Mg4SnSiO8 (F-43m) (-1.5% biaxial strain in the (001) plane) was studied in MACE-MPA-0 (machine-learned potential), where its V/N equals 10.6 A^3/atom.
Ge5Si (No. 156) ((0001)-plane biaxial strain: -1%) was studied in HSE06, where its calculated smallest direct gap equals 1.084 eV.
Within PW91, CrMoN2 (No. 164) is found to have a calculated electronic band gap of 0.00 eV.
4H-SZn ((0001)-plane biaxial strain: -1.6%) was studied in Stillinger-Weber (force field), where its lowest zone-centre optic mode frequency (negative when imaginary) equals 56.65 1/cm.